YTa3N6 [P21/c] / DFT (r2SCAN) / density 9.67 g/cm³ / energy above competing phases 11 meV/atom / cohesive energy 7.10 eV/atom
tetragonal LiZn2InTe4 [I-4] / hybrid DFT (HSE06) / calculated least direct gap 1.85 eV / density 5.14 g/cm³ / energy above competing phases 7 meV/atom
rhombohedral InTi4N5 [R-3m] / DFT (r2SCAN) / volume 11 Å³ per atom
trigonal KIn4As3 [P-3m1], start: HSE06 / G0W0 from HSE06 with spin-orbit coupling / margin of the class by G0W0 0.16 eV / inversion energy by G0W0 (negative if inverted) -0.16 eV / lasting inversion energy by G0W0 -0.16 eV
trigonal V10Si6B [P-31m] / DFT (r2SCAN) / net moment 0.0 μB per atom
orthorhombic Sc6MnNi [Amm2] / DFT (r2SCAN) / volume 21 Å³ per atom
Ag4CdFe2SnO8 [P2/c] / DFT (r2SCAN) / net moment 0.0 μB per atom
monoclinic Ag2Nb2S5 [P21/m] / r²SCAN+rVV10 / volume 19 Å³ per atom